Simulation summary

Q: What does r2SCAN+rVV10 give for Pd₂S₃Cl in C2/m, #12?
A: The volume is 19.7 Å³ per atom.

Q: What does r2SCAN+rVV10 give for CaBe2Ge2-type SrPd₂Sb₂?
A: The volume is 23.1 Å³ per atom.

Task: estimate the r2SCAN+rVV10 result for LiPb₂O₂Cl in Cm, #8.
Answer: formation energy per atom -1.53 eV/atom

Task: estimate the r2SCAN+rVV10 result for the thorium tin selenide Th₃Sn₂Se₈ in R3̄m, #166.
Answer: volume 35.4 Å³ per atom

Q: What does HSE give for CsIr(PO₄)₂ in C2/m, #12?
A: The formation energy per atom is -1.79 eV/atom.

Task: estimate the r²SCAN result for the manganese platinum arsenide MnPtAs in F4̄3m, #216.
Answer: magnetic moment per atom 1.37 μB/atom

Task: estimate the HSE result for the bismuth manganese sulfide Bi₂Mn₂S₅ in R3̄m, #166.
Answer: calculated band gap 1.25 eV

Q: What does r²SCAN give for the cesium sodium cadmium oxide CsNaCdO₂ in P2₁/c, #14?
A: The density is 5.18 g/cm3, the signed distance to the hull of all other phases (positive above) is 38 meV/atom and the cohesive energy (E_coh) is 2.98 eV/atom.

Q: What does HSE give for Li3NbO4 in P2/c?
A: The calculated direct gap Eg^dir is 5.67 eV and the density is 3.98 g/cm3.

Q: What does PBE+U give for FeNbBr6 in P-31m (remark: the magnetic order is undecided)?
A: The magnetic moment per atom is 0.38 μB/atom.

Task: estimate the r2SCAN+rVV10 result for InSeCl in P3m1, #156.
Answer: formation energy per atom -1.00 eV/atom

Q: What does r2SCAN+rVV10 give for the cesium gallium iodide CsGaI₄ in I4̄, #82?
A: The density is 4.55 g/cm3, the signed distance to the hull of all other phases (positive above) is -77 meV/atom and the cohesive energy (E_coh) is 2.64 eV/atom.

Q: What does HSEsol give for the silver aluminum tin selenide AgAlSnSe₄ in I4̄, #82?
A: The formation energy per atom is -0.60 eV/atom.

Task: estimate the HSE result for the hafnium tin oxide HfSnO₄ in Pnc2, #30.
Answer: calculated band gap 4.84 eV

Q: What does r2SCAN+rVV10 give for the ruthenium arsenide RuAs in Pnma, #62?
A: The formation energy per atom is -0.32 eV/atom.

Q: What does r²SCAN give for the Mn-Fe-Co compound MnFeCo in Pnma, #62?
A: The volume is 12.2 Å³ per atom.